Simulation summary

LDA gives W substituting for Nb (8-fold site) in NaNb3O8 (space group Ibam) (1 in 6) (remark: doubtful: the moment doesn't fit the electron count, so bands are partly filled on this k-mesh) a net spin magnetic moment per cell of 0.779 μ_B and a largest local magnetic moment (spin contribution) of 0.384 μ_B. HSE predicts that ordered In0.2Ga0.8P0.5Sb0.5 (space group Cm, no. 8) has a calculated gap between the highest occupied and lowest unoccupied levels of 0.197 eV. r2SCAN+D3(BJ) predicts that the (1 1 0) surface plane of PdMoHf4 (space group P4/mmm, no. 123) (11.7 Å thick film) has a N(E) within ~0.2 eV of E_F of 1.103 states/eV per atom. HSE12s gives the (10-10) surface plane of Al2Pt3Sc (space group P63/mmc, no. 194) (11.1 Å thick film) (remark: doubtful: it includes the strain energy of another functional's geometry) a surface energy σ of 2.1 J m⁻². HSE gives the (1 1 0) surface plane of Co2Zr3Mg (space group P4/mmm, no. 123) (6.5 Å thick film) a total magnetic moment per atom of 0.2 μB/atom. r²SCAN gives neutral interstitial N (N_{i}) in PdPt2Si4 (space group R-3m, no. 166) (28-site supercell) a N(E) within ~0.4 eV of E_F of 0.306 states/eV per atom. OFR2 predicts that Co substituting for Zn (12-fold site) in Hf3Zn3N (space group Fd-3m) (1 in 12) has a N(E) within ~0.4 eV of E_F of 0.568 states/eV per atom. HSE gives the (1 1 0) surface plane of Ag2Au3 (space group P4/m, no. 83) (4.5 Å thick film) an E_vac − E_F of 4.5 eV. HSE gives NbCu3S3Se (space group R3m, no. 160) a calculated maximum gap around the Fermi energy of 2.498 eV and a calculated gap between the highest occupied and lowest unoccupied levels of 2.498 eV. HSE gives the (001) surface of Sr8N4O (space group F-43m) (5.4 Å film) an E_vac − E_F of 2.5 eV. GGA-PBEsol predicts that Ir2Cr (space group P-62m, no. 189) has a calculated energy gap of 0.0 eV. MS1 gives a Pt dopant on a Pd site (PtPd) in AgPdCa4 (space group P4/mcc, no. 124) (substitution level 1/4) (remark: doubtful: it includes the strain energy of another functional's geometry) a substitution energy of -0.5 eV. MACE-MPA-0 (machine-learned potential) predicts that a Si dopant on an As site (SiAs) in ZnAg2AsS4 (space group I-4, no. 82) (substitution level 1/4) has a substitution energy of -2.4 eV. BEEF-vdW predicts that a neutral Ti vacancy (next to 4 Al and 8 Ti) in Ti4CuAl (space group P4/mmm) (24-atom cell, from the pure elements) has an energy of formation of 2.3 eV. HISS predicts that the (0 0 1) surface plane of NiPd4Fe4 (space group I4/mmm, no. 139) (7.2 Å thick film) has a total magnetic moment per atom of 1.7 μB/atom. r2SCAN+D3(BJ)-ATM predicts that a vanadium dopant on an In site in corundum-type indium oxide (space group R-3c, no. 167) (substitution level 1/16) has a net spin magnetic moment per cell of 1.926 μ_B and a largest local magnetic moment (spin contribution) of 1.599 μ_B.